DFT (r2SCAN) predicts that an In atom (bonded to 5 O; 2.57 Å from the defect) at an O vacancy holding one H (charge +1; as H on metal; the missing O was bonded to 2 In and 1 Zn; nearest metals Zn at 1.8 Å, In at 2.1 Å, In at 2.6 Å, In at 3.7 Å and Zn at 3.8 Å) in amorphous ternary oxide containing indium and zinc in a mole ratio of 2 to 1 (remark: not checked against measurements; a learned potential made the glass; includes a lasting rearrangement of the glass; without the cell's charged background, about 0.2 eV higher per unit of positive charge; with the core hole its sign may differ) has an initial-state indium 1s core-electron binding energy minus its mean value in the film without defects of 0.42 eV and an In 1s binding energy shift without final-state effects, relative to the same atom in the absence of the defect of 0.48 eV. DFT (r2SCAN) predicts that an In atom (bonded to 6 O; to 5 O without the defect; 2.77 Å from the defect) at interstitial H (charge -1; as a hydroxyl; nearest metals Zn at 2.6 Å, In at 2.6 Å, In at 2.7 Å, In at 2.8 Å and In at 2.8 Å) in amorphous In-Zn oxide (In:Zn = 5:1) (remark: not checked against measurements; a learned potential made the glass; it may ionize in a larger cell; metals trap two of the electrons, and in HSE06 such forms are almost never as stable as charge +1; includes a lasting rearrangement of the glass; without the cell's charged background, about 0.2 eV higher per unit of positive charge; with the core hole its sign may differ) has an initial-state indium 1s core-electron binding energy minus its mean value in the film without defects of -0.18 eV and an In 1s binding energy shift without final-state effects, relative to the same atom in the absence of the defect of -0.15 eV.